Simulation summary

dissociative electron capture by gaseous WO(OH) to give W(OH) + O⁻
functional: PBE0-D3(BJ)//ωB97X-D3(BJ)
remark: not checked against measurements; a ground state's spin is unsure
thermochemical threshold Eth(0 K): 6.35 eV

elementary step SiCl3N(CH3)2* + * → SiCl2N(CH3)2* + Cl* on C54-TiSi2(111) with Si termination
functional: optB88-vdW//rev-vdW-DF2
remark: not checked against measurements
reaction energy for separately adsorbed reactants and products: -0.73 eV

pseudomorphic Os/Mo(100)
functional: r2SCAN+rVV10
remark: this method missed its lab check on wetting; the slab's magnetism may be an artefact
per-atom energy of deposited monolayer 1 relative to the unstrained bulk metal (negative if the film wets the substrate): 0.04 eV
energy per atom to add ML 2, referenced to strain-free bulk metal: 1.19 eV
energy per atom to add ML 3, referenced to strain-free bulk metal: 0.86 eV
surface energy change Δγ at 1 ML, with the film metal referenced to its bulk: 0.07 J m⁻²
monolayer binding energy per adatom, relative to atoms in vacuum, for the first ML (> 0 if bound): 8.52 eV
overlayer-to-subsurface energy difference per atom, E_sub − E_surf, for the first ML capped by one substrate layer: 0.40 eV

clean monoclinic ZrO2(-111), ordered monolayer of the thiol C11H24S (R-SH → RS* + H*, R = undecyl, H* on a surface anion)
functional: BEEF-vdW on rev-vdW-DF2 geometries
remark: this kind of calculation missed its lab check; at one density or more, protons moved, so the layer isn't quite the equation's product
packing density with the lower energy per molecule (2.25 vs. 4.51): 2.25 molecules/nm²

SiO2(101) (α-cristobalite, single SiOH: 4.9 nm⁻²), Hf atom (in Br3Hf; bonded to 3 Br, and to 2 O of the surface) of the adsorbed product of the step O-H* + HfBr4 → O-HfBr3* + HBr, adsorbed at a surface density of 0.61 × 10¹⁴ per cm²
functional: r2SCAN on r2SCAN+rVV10 geometries
remark: the product may have lower forms
ground-state Bader charge of Hf: 2.37 e
final-state partial charge on Hf from Bader analysis, including the charge of the core hole: 2.35 e
screening electrons gained by the adsorbate with the core hole (Bader count, which overstates charge transfer): 0.28

reaction 3 MoO2Br2(g) + 5 Si2Cl6(g) + 15 H2(g) → Mo3Si(s) + 3 SiBr2(g) + 6 SiO(g) + 30 HCl(g)
functional: ωB97M(2) with measured sublimation enthalpies and rev-vdW-DF2's formation energy of the solid
remark: the same calculation in ωB97M-V missed its lab check
reaction enthalpy at 298 K: 28.61 eV

Ir_2 cluster on monolayer WS2, no chemical reaction with the support
functional: HSE06+D3(BJ)//r2SCAN+rVV10
remark: the same calculation in r2SCAN+rVV10 missed its lab check; rests on an intact structure that is metastable against reacting with the surface; the flat form isn't level
energy of the heaped or upright form less the flat-lying form: 0.09 eV

the gas-phase reaction MoO2(tBu-amd)2 + NH3 → MoO2(NH2)(tBu-amd) + HtBu-amd, tBu-amd: N,N'-di-tert-butylacetamidinato
functional: transition-state theory on ωB97M(2)//PBE0-D3(BJ)
remark: not checked against measurements; the barrier from the reactants' complex may be much higher
log10(k_obs/s⁻¹) under pseudo-first-order conditions, 100 Pa co-reactant, 200 °C: -7.6
log10(k_obs/s⁻¹) under pseudo-first-order conditions, 100 Pa co-reactant, 300 °C: -6.0
log10(k_obs/s⁻¹) under pseudo-first-order conditions, 100 Pa co-reactant, 400 °C: -4.8

an adlayer of atomic N on Al-terminated D023-ZrAl3(110), 1.47 nm² cell
functional: harmonic free energies on RPBE//rev-vdW-DF2
remark: not checked against measurements; rough, and ignores reactions
steady coverage at thermodynamic equilibrium under 10 Pa N2 at 400 °C: 0.7 per nm²

Ir_2 cluster on monolayer MoTe2, energetically best mounded or standing shape
functional: r2SCAN+rVV10
shortest Ir-Ir distance in the cluster: 2.31 Å
closest contact with a surface Te atom: 2.54 Å
net Bader charge of the cluster: -0.45 e
net spin magnetization of the cluster by Hirshfeld partitioning: 3.0 Bohr magnetons
E_adh, frozen free-cluster reference (positive = bound): 3.19 eV

amorphous oxide with a metal composition of In:Ga:Zn = 2:2:1, O atom (bonded to 2 In and 1 Ga at 1.82 to 2.23 Å), defect-free, melt-quenched sample 2
functional: r2SCAN
remark: such values missed their lab check; a learned potential made the glass
¹⁷O quadrupolar coupling constant C_Q: 4.87 MHz
EFG asymmetry parameter η: 0.33

amorphous ternary oxide containing indium and zinc in a mole ratio of 1 to 3, In atom (with a share of the trapped electrons; neighbours O at 2.12, 2.14, 2.23 and 2.27 Å; nearest metal Zn at 2.65 Å; 2.04 Å from the defect) at an O vacancy holding one H (charge -1; as H on metal; the missing O was bonded to 1 In and 3 Zn; nearest metals Zn at 1.5 Å, Zn at 1.8 Å, In at 2.0 Å, Zn at 2.5 Å and Zn at 3.1 Å)
functional: LAK on r2SCAN geometries
remark: such values missed their lab check, which had only other elements; a learned potential made the glass; it may ionize in a larger cell; metals trap two of the electrons, and in HSE06 such forms are almost never as stable as charge +1
C_Q(¹¹⁵In): -212 MHz
EFG asymmetry parameter η: 0.63